Calculated properties

compound & symmetry & system & theory & remark & largest spin moment on one atom [μB] \\
\hline
Br₂Cl₄Cs₂Ir & I4/mmm, tetragonal & (101) facet, film 11.9 angstroms in thickness & r²SCAN & - & 0.612 \\
SrLaCoH$_{6}$ & F-43m & - & HISS & - & 1.462 \\
CoCr2Se4 & C2/m & (001) surface, 16.3 Å film & HISS & - & 3.371 \\
rutile molybdenum dioxide & P4$_{2}$/mnm & - & r²SCAN & doubtful: differences from other cells or methods may come from unequal k-meshes, smearings or other settings & 1.365 \\
CsAgTeS$_{3}$ & P2$_{1}$/c & Cd on the Ag site, substituted fraction x = 1/4 & r²SCAN & - & 0.076 \\
Li2VGeO5 & P4/nmm & - & BEEF-vdW & - & 0.971 \\
BaMnWO$_{6}$ & P312 & - & HSE06 & - & 2.765 \\
potassium hexafluoroosmate(V) & R-3 & (11-20) surface, t$_{film}$ = 7.5 Å & r²SCAN & - & 2.285 \\
ordered Ba$_{0.75}$Ca$_{0.25}$Se & Cmmm & As on the Se site (next to 5 Ba and 1 Ca), substituted fraction x = 1/16 & HSE06 & doubtful: two programs disagree under PBEsol & 0.626 \\
TiVO$_{4}$ & Pca2$_{1}$ & - & r²SCAN+rVV10 & - & 0.828 \\
B20 iron monosilicide (001) & - & t$_{film}$ = 8.8 Å & r²SCAN & - & 2.540 \\
AsSeCl & - & neutral Cl vacancy in a sheet, 36-atom cell & r²SCAN & - & 0.070 \\